Calculated properties

| crystal | symmetry | method | volume per atom [A^3/atom] |
|---|---|---|---|
| lithium ruthenium chloride (Li2RuCl6) | No. 148 | rVV10 | 20.7 |
| AgGa2PTe2 | No. 119 | PBE0+SOC | 26.9 |